Calculated properties

| Crystal | Functional | VBO (film relative to the substrate) [eV] | CBO (film relative to the substrate) [eV] |
|---|---|---|---|
| film of CdCN2(01-12) on Si(100), lattice match 2 | r²SCAN+rVV10 with HSE06 band edges | -1.32 | 1.16 |
| film of CdTe(110) on CaO(100), lattice match 2 | r²SCAN+rVV10 with HSE06 band edges | 0.874 | -3.15 |
| film of SrCuAs(10-10) on MgO(100) | r²SCAN+rVV10 with HSE06 band edges | 3.65 | -2.52 |
| Pnma Ca2Sn(001) on Pca21 ZrO2(100) | r²SCAN+rVV10 with HSE06 band edges | 4.85 | -0.270 |
| Fm-3m PbSe(100) on Pnma BaCeO3(010) | r²SCAN+rVV10 with HSE06 band edges | 2.07 | -1.52 |
| film of Ca2Si(011) on InS(100) | r²SCAN+rVV10 with HSE06 band edges | 1.66 | 0.452 |
| P-3m1 La2O2S(0001) on P63/mmc InSe(0001) | r²SCAN+rVV10 with HSE06 band edges | 0.186 | 3.15 |
| P2/c ScTaO4(110) on P-4m2 AlInAs2(100) [zincblende (110)], fit 2 | r²SCAN+rVV10 with HSE06 band edges | -3.72 | 0.670 |
| film of AgGaS2(101) on AgAlO2(10-10) | r²SCAN+rVV10 with HSE06 band edges | 0.922 | 0.317 |
| film of SiO2(100) [I-42d] on InS(010) | r²SCAN+rVV10 with HSE06 band edges | -3.35 | 2.59 |
| P-3m1 Ge2Sb2Te5(0001) on Fm-3m HfO2(111) | r²SCAN+rVV10 with HSE06 band edges | 3.32 | -1.78 |
| Fm-3m NaI(100) on I4/mmm Ca4As2O(001) | r²SCAN+rVV10 with HSE06 band edges | -1.84 | 0.772 |